1. C16H12O3 in #2: r2SCAN+rVV10 mean atomic volume 9.2 Å^3/atom
2. Au4In2SnBi in Fmmm: r²SCAN zz component of the Bi electric-field-gradient tensor in its principal axis system -8.05 ×10²¹ V/m², ηQ(Bi) 0.41, magnitude of CQ(Bi) 82.1 MHz, frequency of the uppermost Bi NQR line 13.5 MHz
3. WNbCe2N6 in #14: r²SCAN closest W–N contact distance 2.01 Å, closest Nb–N contact distance 2.07 Å, closest Ce–N contact distance 2.35 Å
4. BaPtAuSb2 in P21/m: r2SCAN+rVV10 electron occupation of the 5s subshell per antimony atom 1.7, occupied Sb 5s band centre relative to EF -9.59 eV, electron occupation of the 5p subshell per antimony atom 3.8, occupied Sb 5p band centre relative to EF -3.42 eV
5. Ir7Mn in #225: r²SCAN ΔEf -0.14 eV per atom
6. IrMg2 in #63: r²SCAN theoretical energy gap 0.00 eV
7. Fe3CrAs4 in #6: r²SCAN logarithmic volume derivative of the magnetic moment 1.67, bulk modulus B 71.8 GPa
8. Ca3PBr3 in #11: r2SCAN+rVV10 hole mass along the b-axis 0.46 m₀, mh* (∥ a) 4.1 m₀, effective hole mass along the ab-plane normal 40 m₀
9. Sn2O4C in #19: r²SCAN theoretical minimum direct band gap 3.76 eV, theoretical Eg^SOC 3.50 eV
10. Hf2V2O12S in #9: r2SCAN shifted to the HSE06 gap static index of refraction (electronic only) 1.82, clamped-ion dielectric permittivity ε(∞) 3.31, refractive index n (λ = 589 nm) 1.87, optical birefringence (λ → ∞) 0.029, birefringence at 589 nm 0.033, Vd 25
11. Co3W(PO4)6 in P1: r2SCAN+U transport spin polarization Pt -100 %
12. Al3ZnPd4 in #166: r²SCAN electronic density of states at the Fermi level N(EF) 0.33 per eV per atom